Simulation summary

| Crystal | Space group | Method | Remark | Result |
|---|---|---|---|---|
| Sc4Ni2Sn5 | P2/m | r²SCAN | - | computed band gap 0.0 eV |
| cubic Rb₃ErF₆ | Fm3̄m | HSE | 4f levels left out | computed least direct gap 7.89 eV |
| hexagonal Ca₅Ni₉P₇ | P6̄ | r²SCAN | - | nearest neighbours (Ni–P) 2.16 Å; nearest neighbours (Ca–P) 2.78 Å; nearest neighbours (Ca–Ni) 2.85 Å |
| rhombohedral ordered ScHf₀.₅Zr₀.₅ | R3m | r²SCAN | - | site moments (Hf) 0.14 μB; site moments (Zr) 0.09 μB |
| orthorhombic Ti₆Nb₅Pt | Immm | r²SCAN | - | mean Bader charge (Ti) 0.93 e; mean Bader charge (Nb) -0.64 e; mean Bader charge (Pt) -2.38 e |
| monoclinic ZnPtCl₆ | C2 | r²SCAN+rVV10 | - | volume 23 Å³/atom |
| Cs3Pm2SmTe6 | C2/m | r²SCAN+rVV10 | - | volume 40 Å³/atom |
| BiIn4SnS8 | R3m | r²SCAN+rVV10 | - | states at the Fermi level 0.17 per eV per atom |
| YAl2Sn | P4/mmm | r²SCAN | - | interband ε2 (0.5 eV) 67; interband ε2 (0.75 eV) 39; interband ε2 (1 eV) 28; interband ε2 (1.25 eV) 23; interband ε2 (1.5 eV) 22; interband ε2 (2 eV) 24 |
| monoclinic La₃CoC₄ | C2/m | r²SCAN | - | elastic constant (C44) 56.7 GPa; elastic constant (C55) 43.8 GPa; elastic constant (C66) 11.8 GPa; elastic constant (C15) -38.8 GPa; elastic constant (C25) 5.0 GPa; elastic constant (C35) 15.6 GPa |
| tetragonal TaCrPd₆ | P4/mmm | r²SCAN | - | nearest neighbours (Pd–Pd) 2.74 Å; nearest neighbours (Ta–Pd) 2.74 Å; nearest neighbours (Cr–Pd) 2.77 Å |
| tetragonal SrNi₂Cu₄ | I4/mmm | r²SCAN | - | permittivity at 633 nm (ε1) -4.6; permittivity at 633 nm (ε2) 20 |